Computed values

## CsCl-type cesium iodide (Pm3̄m)
AM05 results
lattice constant a: 4.618 Å
experiment: a = 4.561 Å (CsCl type, 288 K)